DFT results

When a 2D sheet of Mg$_{2}$Ga$_{2}$S$_{5}$ is calculated with r2SCAN+D3(BJ), the EA is 3.74 eV.

We ran GGA-PBEsol on Ag8InSbBi2 in P-4m2 (1 + 1 superlattice) and found that its average DOS within approximately ±0.4 eV of the Fermi level is 0.338 states/eV per atom.

When rhombohedral V$_{2}$Co$_{3}$Rh$_{3}$ in R-3m ((1,1) superlattice) is calculated with r2SCAN+rVV10, the calculated E$_{gap}$ is 0.00 eV.

We ran PET-OMat-S (machine-learned potential) on trigonal Na$_{2}$SrSeS in P3m1 ((1,1) superlattice) and found that its Debye temperature from elastic constants is 284.9 K.

When tetragonal TaNbS in P4mm ((1,1) superlattice) is calculated with HSE06+D3(BJ), the formation energy per atom is -0.86 eV atom⁻¹.

When hexagonal ZrTiTe$_{2}$ in P-6m2 ((3,3) superlattice) is calculated with GGA-PBEsol, the volume is 21.9 Å³ per atom.

When orthorhombic ZrTiGe$_{4}$ in Amm2 is calculated with rMS-RPBEl, the average DOS within approximately ±0.4 eV of the Fermi level is 0.343 states/eV per atom.

We ran GGA-PBEsol on orthorhombic NbPd$_{2}$ in Immm and found that its formation energy per atom is -0.46 eV atom⁻¹.

When ZnPbBi2 in P4/mmm is calculated with GGA-PBEsol, the density is 10.74 g/cm³, the mean nearest-neighbour distance is 3.200 angstrom, the cell parameter a is 3.816 angstrom, the c is 7.332 angstrom and the mean Zn–neighbor distance (10 nearest neighbors) is 3.239 angstrom.

When monoclinic Al$_{2}$Ga$_{2}$Se$_{3}$STe$_{2}$ in Cm ((1,1) superlattice) is calculated with GGA-PBEsol, the electron effective mass is 0.30 mₑ.

When orthorhombic Sc$_{2}$CoNiZn$_{2}$ in Pmma ((2,2) superlattice) is calculated with GGA-PBEsol, the average DOS within approximately ±0.4 eV of the Fermi level is 0.865 states/eV per atom.

We ran GGA-PBEsol on BaSr2TeS2 in Cc and found that its orientationally averaged effective hole mass (harmonic average) is 0.481 mₑ.